GGA-PBEsol gives the (100) surface of TiNiGe2 (P4/nmm) (7.4 Å film) a work function φ of 4.41 eV.
r²SCAN gives the (100) surface of Ni2HfGe2 (P4/nmm) (5.6 Å film) a work function φ of 4.37 eV.
HISS gives the (110) facet of tetragonal C2CrNb2W (P4mm, No. 99) (6.7 Å film) a work function φ of 4.45 eV.
GGA-PBEsol predicts that PSeTi(0 0 1) (Immm, orthorhombic) (12.0 Å film) has a work function φ of 5.02 eV.
HSE12s predicts that a (1 0 1)-oriented surface of Y<sub>5</sub>PtAu<sub>4</sub> intermetallic (P4/mmm, tetragonal) (10.4 Å film) has a work function φ of 3.54 eV.
DFT-LDA gives a (1 0 1)-oriented surface of Mg<sub>5</sub>Zr<sub>4</sub> intermetallic (I4/mmm, tetragonal) (7.6 Å film) a work function φ of 3.80 eV.
AM05 gives a (10-10)-oriented surface of vanadium zinc nitride (V<sub>2</sub>ZnN) (P6<sub>3</sub>/mmc, hexagonal) (7.4 Å film) a work function φ of 3.44 eV.
r²SCAN predicts that a (1 0 0)-oriented surface of Zr<sub>6</sub>PtPd intermetallic (I4/mmm, tetragonal) (9.3 Å film) has a work function φ of 3.80 eV.
GGA-PBEsol predicts that a (1 0 0)-oriented surface of BaNi<sub>2</sub>Ga<sub>2</sub> intermetallic (I4/mmm, tetragonal) (10.4 Å film) has a work function φ of 3.34 eV.
HSE predicts that a (0 1 0)-oriented surface of gold antimonide (Au<sub>3</sub>Sb<sub>2</sub>) (Ibam, orthorhombic) (22.7 Å film) has a work function φ of 4.73 eV.
r²SCAN predicts that the (010) surface of Fe2PtNi4 (Cm) (3.9 Å film) has a work function φ of 4.40 eV.
DFT-LDA predicts that the (101) surface of IrO2 (P42/mnm) (7.7 Å film) has a work function φ of 5.61 eV.
GGA-PBEsol predicts that a (1 1 0)-oriented surface of Nb<sub>2</sub>MoCo intermetallic (Fm-3m, cubic) (8.8 Å film) has a work function φ of 4.55 eV.
GGA-PBEsol predicts that As<sub>4</sub>In<sub>5</sub>P(0 0 1) (I4/mmm, tetragonal) (14.0 Å film) has a work function φ of 4.61 eV.
vdW-DF-cx gives a (0 0 1)-oriented surface of FePtNi intermetallic (C2, monoclinic) (10.6 Å film) a work function φ of 5.09 eV.
r²SCAN gives a (0 1 0)-oriented surface of Hf<sub>2</sub>CoSn intermetallic (P2<sub>1</sub>/m, monoclinic) (3.6 Å film) a work function φ of 3.81 eV.
HSE gives a (11-20)-oriented surface of ZrAgAl intermetallic (P-6m2, hexagonal) (11.2 Å film) a work function φ of 4.29 eV.
vdW-DF2 predicts that the (110) surface of Cs2TaBr2I4 (C2/m) (19.3 Å film) has a work function φ of 4.05 eV.
DFT-LDA gives the (10-10) surface of Sc3Rh2In3 (P-62m) (6.4 Å film) a work function φ of 3.36 eV.
r2SCAN+rVV10+SOC predicts that a (11-20)-oriented surface of vanadium hafnium niobium carbide (VHfNbC<sub>3</sub>) (P3m1, trigonal) (6.2 Å film) has a work function φ of 3.77 eV.
HSE predicts that a (11-20)-oriented surface of Au<sub>3</sub>Cu intermetallic (R-3m, rhombohedral) (8.5 Å film) has a work function φ of 4.78 eV.
r²SCAN predicts that a (0 0 1)-oriented surface of palladium nickel boride (PdNi<sub>2</sub>B) (Cmcm, orthorhombic) (13.3 Å film) has a work function φ of 4.16 eV.
r²SCAN predicts that a (0 1 0)-oriented surface of PtNi<sub>4</sub>CuAl<sub>4</sub> intermetallic (Amm2, orthorhombic) (5.7 Å film) has a work function φ of 4.75 eV.
HISS predicts that a (10-10)-oriented surface of Zr<sub>3</sub>Ir<sub>2</sub>PdAl<sub>3</sub> intermetallic (P-62m, hexagonal) (12.3 Å film) has a work function φ of 4.00 eV.
DFT-LDA predicts that the (110) surface of MoP (I41md) (7.9 Å film) has a work function φ of 4.71 eV.
r2SCAN+SOC gives a (1 0 1)-oriented surface of barium scandium arsenide (BaScAs) (P4/nmm, tetragonal) (15.9 Å film) a work function φ of 2.26 eV.
DFT-LDA gives the (10-10) surface of FeCo5 (P-62m) (3.7 Å film) a work function φ of 4.23 eV.
GGA-PBEsol gives a (010) film of Rh3CuZn2 (about 13 Å thick ({110} on the underlying cubic axes)) a work function φ of 5.05 eV.
HSE12s gives AsAuC<sub>2</sub>Mn<sub>4</sub>(11-20) (P-6m2, hexagonal) (7.4 Å film) (remark: doubtful) a work function φ of 4.38 eV.
MS-B86bl predicts that a (11-20)-oriented surface of strontium copper silicide (Sr<sub>2</sub>CuSi) (R3m, rhombohedral) (4.2 Å film) has a work function φ of 2.50 eV.
GGA-PBEsol predicts that CrB-type GeY(1 0 0) (4.2 Å film) has a work function φ of 3.70 eV.
GGA-PBEsol predicts that a thin (010)-oriented layer of Ca<sub>2</sub>PdAu intermetallic (about 9 Å thick (on the ordered crystal's own axes), with Cu for the outermost Au) has a work function φ of 3.03 eV.